DFT results

Crystal; Case; Theory; Remark; Core-level Ti 2p3/2 binding-energy shift (relative to the substrate's own line) [eV]
clean (001) face of TiSi₂ in the C54 structure; "surface Ti atom (bonded to 8 Si, and to Cl and Ti of the adsorbate; level with the adsorbate-free surface's top heavy atom; one of 2 alike) beside reacted TiCl4 (split into Cl3Ti (on Si and Ti) and Cl (on Ti)), coverage 0.64 per nm²"; PBEsol ΔSCF on r2SCAN+rVV10 geometries; "its lab check passed, but had no case like this; the thin slab distorts; the surface is metastable, as it has a lower form; other products may be lower"; 0.58
bare TiN(100) surface; "surface Ti atom (bonded to 5 N, and to S of the adsorbate; 0.1 Å below the adsorbate-free surface's top heavy atom) beside intact adsorbed BuSH, coverage 0.86 per nm²"; RPBE ΔSCF on r2SCAN+rVV10 geometries; its lab check passed, but had no case like this; 0.05